DFT results

KH$_3$O$_2$ [P2$_1$/c, No. 14] by LAK → calculated largest energy gap near the Fermi level 4.756 eV, calculated energy separation between the highest filled and lowest empty states 4.756 eV
SrAlInGe$_2$O$_8$ [P3, No. 143] by PBEsol → highest Γ-point phonon frequency of the simulation cell 1036 cm⁻¹
Bi$_4$Se$_2$S [R$\bar{3}$m, No. 166], neutral bismuth antisite on the selenium site, calculated in a cell of 28 atoms by vdW-DF2 → near-Fermi-level density of states (DOS, window half-width ≈ 0.4 eV) 0.226 states/eV per atom
La$_3$Y$_2$Au$_3$ [Immm, No. 71], (0 1 0) surface, film thickness 8.0 Å by HSE06 → electron work function 3.14 eV
AlTaNbW$_5$ [Pm, No. 6] by LAK → near-Fermi-level density of states (DOS, window half-width ≈ 0.4 eV) 0.526 states/eV per atom
pyrochlore lanthanum stannate, arsenic substituting for oxygen (next to 4 La), substituted fraction x = 1/28 by r2SCAN → substitutional energy 11.56 eV
BaCa2PSb [P4mm] by PBEsol → elastic modulus C$_{44}$ 7.49 GPa, Poisson's ratio (Hill) 0.324, polycrystalline P-wave velocity 3.602 km/s, transverse wave speed c$_T$ in a polycrystalline solid 1.839 km/s, Debye temperature from elastic constants 184.5 K
KCoCl$_3$ [P6$_3$/mmc, No. 194], (10$\bar{1}$0) surface, film thickness 5.9 Å by r2SCAN → max. atomic spin moment m$_s$ 2.630 Bohr magnetons